cubic Ho3ScO6 in Ia-3 (without spin polarization) was studied in r2SCAN, where its ΔEf equals -3.9 eV per atom.
Within G0W0 from r2SCAN, before the exciton, tetragonal Al2MoO6 in P42/mnm is found to have a calculated G0W0 band gap without excitonic effects of 2.49 eV.
tetragonal LiPa3O8 in I4/mmm was studied in HSE06, where its ΔEf equals -3.6 eV per atom.
tetragonal Ca5Ni2Sb in I4/mcm was studied in r2SCAN, where its shear modulus G equals 20 GPa and its elastic modulus (E) equals 51 GPa.
The (100) face of cubic Y3AlN in Pm-3m was studied in r2SCAN (remark: on the Y2N side of (100), next to Y), where its dissociation barrier of adsorbed H2 (r2SCAN) equals 0.24 eV, its adsorption energy ΔE_ads of H2 dissociated into neighboring fragments, calculated with r2SCAN equals -2.15 eV and its H2 dissociation TS energy (r2SCAN) equals -0.03 eV.
The (10-10) surface of Nb2Be3Al in P63/mmc was studied in r2SCAN, where its γ_surf equals 2.6 J/m^2.
Within r2SCAN, the (11-21) face of hexagonal W2Mn3Si in P63/mmc is found to have a γ_surf of 2.6 J/m^2.
rhombohedral InSiSe3 in R-3 was studied in r2SCAN, where its ΔEf equals -0.6 eV per atom.
Within HSE06, orthorhombic ErSiH in Cmcm (remark: 4f levels left out) is found to have a calculated energy band gap of 0.0 eV.
triclinic SrWN3 in P1 was studied in the study of doping limits (r2SCAN, against HSE06's band edges), where its n-type pinning energy below the CBM equals -0.45 eV, its E_pin(p-type) − E_VBM equals 1.53 eV and its larger of the doping-limit offsets EC − E_lim(n) and E_lim(p) − EV equals 1.53 eV.
The (10-1) face of monoclinic Nd5Te6 in C2/m was studied in r2SCAN (remark: on (10−1), O next to Nd, H to Te), where its kinetic barrier to dissociative adsorption of H2O gas with the r2SCAN meta-GGA equals 0.45 eV, its dissociation barrier of adsorbed H2O (r2SCAN) equals 1.26 eV, its H2O dissociation TS energy (r2SCAN) equals 0.448 eV and its adsorption energy ΔE_ads of H2O dissociated into neighboring fragments, calculated with r2SCAN equals 0.29 eV.
Within r2SCAN, LiLaSe2 in P21/c is found to have a ΔEf of -2.0 eV per atom.